Computed values

cubic NbRu<sub>2</sub>Zn [Fm-3m] | DFT-r2SCAN | imaginary part of the dielectric constant due to interband transitions at 3 eV 48 | imaginary part of the dielectric constant due to interband transitions at 5 eV 12
SrIr4In6 [I-42m] | DFT-r2SCAN | imaginary part of the dielectric constant due to interband transitions at 0.5 eV 70 | imaginary part of the dielectric constant due to interband transitions at 0.75 eV 44 | imaginary part of the dielectric constant due to interband transitions at 1 eV 24 | imaginary part of the dielectric constant due to interband transitions at 1.25 eV 23 | imaginary part of the dielectric constant due to interband transitions at 1.5 eV 18 | imaginary part of the dielectric constant due to interband transitions at 2 eV 12
hexagonal Nb<sub>4</sub>InB<sub>2</sub>As [P-6m2] | DFT-r2SCAN | imaginary part of the dielectric constant due to interband transitions at 0.5 eV 58 | imaginary part of the dielectric constant due to interband transitions at 0.75 eV 41 | imaginary part of the dielectric constant due to interband transitions at 1 eV 32 | imaginary part of the dielectric constant due to interband transitions at 1.25 eV 29 | imaginary part of the dielectric constant due to interband transitions at 1.5 eV 25 | imaginary part of the dielectric constant due to interband transitions at 2 eV 18
rhombohedral Sc<sub>4</sub>PdGaAl<sub>2</sub> [R-3m] | DFT-r2SCAN | imaginary part of the dielectric constant due to interband transitions at 0.5 eV 38 | imaginary part of the dielectric constant due to interband transitions at 0.75 eV 31 | imaginary part of the dielectric constant due to interband transitions at 1 eV 27 | imaginary part of the dielectric constant due to interband transitions at 1.25 eV 22 | imaginary part of the dielectric constant due to interband transitions at 1.5 eV 21 | imaginary part of the dielectric constant due to interband transitions at 2 eV 18
orthorhombic MnAl<sub>2</sub>AsO<sub>8</sub> [Cmmm] | r2SCAN+U | imaginary part of the dielectric constant due to interband transitions at 3 eV 3.0 | imaginary part of the dielectric constant due to interband transitions at 5 eV 4.1
MoFe2 [Fd-3m] | DFT-r2SCAN | imaginary part of the dielectric constant due to interband transitions at 3 eV 19 | imaginary part of the dielectric constant due to interband transitions at 5 eV 9.7
rhombohedral Sc<sub>3</sub>PdZn<sub>8</sub> [R3m] | DFT-r2SCAN | imaginary part of the dielectric constant due to interband transitions at 0.5 eV 70 | imaginary part of the dielectric constant due to interband transitions at 0.75 eV 60 | imaginary part of the dielectric constant due to interband transitions at 1 eV 48 | imaginary part of the dielectric constant due to interband transitions at 1.25 eV 32 | imaginary part of the dielectric constant due to interband transitions at 1.5 eV 25 | imaginary part of the dielectric constant due to interband transitions at 2 eV 18
tetragonal Sr<sub>2</sub>AgAu<sub>3</sub>Zn<sub>4</sub> [P-4m2] | DFT-r2SCAN | imaginary part of the dielectric constant due to interband transitions at 0.5 eV 81 | imaginary part of the dielectric constant due to interband transitions at 0.75 eV 56 | imaginary part of the dielectric constant due to interband transitions at 1 eV 32 | imaginary part of the dielectric constant due to interband transitions at 1.25 eV 30 | imaginary part of the dielectric constant due to interband transitions at 1.5 eV 22 | imaginary part of the dielectric constant due to interband transitions at 2 eV 13
monoclinic Sr<sub>2</sub>Pt [C2/m] | r2SCAN+rVV10 | imaginary part of the dielectric constant due to interband transitions at 3 eV 6.7 | imaginary part of the dielectric constant due to interband transitions at 5 eV 3.5
tetragonal YRh<sub>4</sub>CuGa<sub>2</sub> [P4/mmm] | DFT-r2SCAN | imaginary part of the dielectric constant due to interband transitions at 0.5 eV 33 | imaginary part of the dielectric constant due to interband transitions at 0.75 eV 28 | imaginary part of the dielectric constant due to interband transitions at 1 eV 23 | imaginary part of the dielectric constant due to interband transitions at 1.25 eV 23 | imaginary part of the dielectric constant due to interband transitions at 1.5 eV 23 | imaginary part of the dielectric constant due to interband transitions at 2 eV 22
La2Ir3Al5 [Ibam] | DFT-r2SCAN | imaginary part of the dielectric constant due to interband transitions at 3 eV 14 | imaginary part of the dielectric constant due to interband transitions at 5 eV 10
tetragonal Ca<sub>5</sub>InSn<sub>4</sub> [P4/mmm] | DFT-r2SCAN | imaginary part of the dielectric constant due to interband transitions at 3 eV 9.1 | imaginary part of the dielectric constant due to interband transitions at 5 eV 6.7
orthorhombic La<sub>2</sub>Ru<sub>2</sub>Ga [Cmce] | DFT-r2SCAN | imaginary part of the dielectric constant due to interband transitions at 3 eV 19 | imaginary part of the dielectric constant due to interband transitions at 5 eV 7.5
Ta2NbRh3 [P4/mmm] | DFT-r2SCAN | imaginary part of the dielectric constant due to interband transitions at 0.5 eV 46 | imaginary part of the dielectric constant due to interband transitions at 0.75 eV 27 | imaginary part of the dielectric constant due to interband transitions at 1 eV 19 | imaginary part of the dielectric constant due to interband transitions at 1.25 eV 18 | imaginary part of the dielectric constant due to interband transitions at 1.5 eV 17 | imaginary part of the dielectric constant due to interband transitions at 2 eV 32
Pd8BBi2 [C2/m] | DFT-r2SCAN | imaginary part of the dielectric constant due to interband transitions at 3 eV 11 | imaginary part of the dielectric constant due to interband transitions at 5 eV 7.4
AlB2-type YbB<sub>2</sub> | DFT-r2SCAN | imaginary part of the dielectric constant due to interband transitions at 3 eV 5.2 | imaginary part of the dielectric constant due to interband transitions at 5 eV 5.1
rhombohedral Al<sub>3</sub>C [R-3m] | DFT-r2SCAN | imaginary part of the dielectric constant due to interband transitions at 3 eV 20 | imaginary part of the dielectric constant due to interband transitions at 5 eV 5.5
tetragonal Sr<sub>2</sub>Zn<sub>3</sub>In<sub>5</sub> [P-4m2] | DFT-r2SCAN | imaginary part of the dielectric constant due to interband transitions at 3 eV 14 | imaginary part of the dielectric constant due to interband transitions at 5 eV 3.7
Ni3PS [P21/m] | DFT-r2SCAN | imaginary part of the dielectric constant due to interband transitions at 3 eV 8.0 | imaginary part of the dielectric constant due to interband transitions at 5 eV 5.6
orthorhombic NbW<sub>2</sub>Mo<sub>3</sub> [Imma] | DFT-r2SCAN | imaginary part of the dielectric constant due to interband transitions at 3 eV 21 | imaginary part of the dielectric constant due to interband transitions at 5 eV 23
cubic AgAuZn<sub>2</sub> [Fm-3m] | DFT-r2SCAN | imaginary part of the dielectric constant due to interband transitions at 0.5 eV 65 | imaginary part of the dielectric constant due to interband transitions at 0.75 eV 16 | imaginary part of the dielectric constant due to interband transitions at 1 eV 6.0 | imaginary part of the dielectric constant due to interband transitions at 1.25 eV 3.0 | imaginary part of the dielectric constant due to interband transitions at 1.5 eV 1.7 | imaginary part of the dielectric constant due to interband transitions at 2 eV 0.91
cubic Y<sub>6</sub>Zn<sub>23</sub>C [Fm-3m] | DFT-r2SCAN | imaginary part of the dielectric constant due to interband transitions at 3 eV 18 | imaginary part of the dielectric constant due to interband transitions at 5 eV 5.6
Sc6RuIr5 [Cmmm] | DFT-r2SCAN | imaginary part of the dielectric constant due to interband transitions at 3 eV 8.0 | imaginary part of the dielectric constant due to interband transitions at 5 eV 20
tetragonal TiNi<sub>9</sub>Ga<sub>2</sub> [P4/mmm] | DFT-r2SCAN | imaginary part of the dielectric constant due to interband transitions at 3 eV 14 | imaginary part of the dielectric constant due to interband transitions at 5 eV 7.2
monoclinic Sr<sub>2</sub>Pd<sub>3</sub>Sn<sub>2</sub> [C2/m] | DFT-r2SCAN | imaginary part of the dielectric constant due to interband transitions at 3 eV 10 | imaginary part of the dielectric constant due to interband transitions at 5 eV 4.2
tetragonal CaNiGeN [P4/nmm] | DFT-r2SCAN | imaginary part of the dielectric constant due to interband transitions at 0.5 eV 0.83 | imaginary part of the dielectric constant due to interband transitions at 0.75 eV 5.0 | imaginary part of the dielectric constant due to interband transitions at 1 eV 9.6 | imaginary part of the dielectric constant due to interband transitions at 1.25 eV 8.8 | imaginary part of the dielectric constant due to interband transitions at 1.5 eV 7.1 | imaginary part of the dielectric constant due to interband transitions at 2 eV 7.6
La3PS2 [P-3m1] | r2SCAN+rVV10 | imaginary part of the dielectric constant due to interband transitions at 3 eV 4.2 | imaginary part of the dielectric constant due to interband transitions at 5 eV 5.2
monoclinic Zr<sub>2</sub>ZnAl<sub>2</sub> [C2/m] | DFT-r2SCAN | imaginary part of the dielectric constant due to interband transitions at 0.5 eV 58 | imaginary part of the dielectric constant due to interband transitions at 0.75 eV 34 | imaginary part of the dielectric constant due to interband transitions at 1 eV 29 | imaginary part of the dielectric constant due to interband transitions at 1.25 eV 24 | imaginary part of the dielectric constant due to interband transitions at 1.5 eV 22 | imaginary part of the dielectric constant due to interband transitions at 2 eV 17
monoclinic BaAsN [C2/m] | r2SCAN+rVV10 | imaginary part of the dielectric constant due to interband transitions at 0.5 eV 16 | imaginary part of the dielectric constant due to interband transitions at 0.75 eV 16 | imaginary part of the dielectric constant due to interband transitions at 1 eV 8.1 | imaginary part of the dielectric constant due to interband transitions at 1.25 eV 4.5 | imaginary part of the dielectric constant due to interband transitions at 1.5 eV 4.2 | imaginary part of the dielectric constant due to interband transitions at 2 eV 6.0
hexagonal Zr<sub>6</sub>RhP<sub>2</sub> [P-62m] | DFT-r2SCAN | imaginary part of the dielectric constant due to interband transitions at 0.5 eV 66 | imaginary part of the dielectric constant due to interband transitions at 0.75 eV 44 | imaginary part of the dielectric constant due to interband transitions at 1 eV 38 | imaginary part of the dielectric constant due to interband transitions at 1.25 eV 35 | imaginary part of the dielectric constant due to interband transitions at 1.5 eV 34 | imaginary part of the dielectric constant due to interband transitions at 2 eV 22
tetragonal Ti<sub>9</sub>ZnIn<sub>2</sub> [P4/mmm] | DFT-r2SCAN | imaginary part of the dielectric constant due to interband transitions at 0.5 eV 30 | imaginary part of the dielectric constant due to interband transitions at 0.75 eV 31 | imaginary part of the dielectric constant due to interband transitions at 1 eV 30 | imaginary part of the dielectric constant due to interband transitions at 1.25 eV 30 | imaginary part of the dielectric constant due to interband transitions at 1.5 eV 33 | imaginary part of the dielectric constant due to interband transitions at 2 eV 23
tetragonal Au<sub>2</sub>ZnAl [P4mm] | DFT-r2SCAN | imaginary part of the dielectric constant due to interband transitions at 3 eV 16 | imaginary part of the dielectric constant due to interband transitions at 5 eV 4.4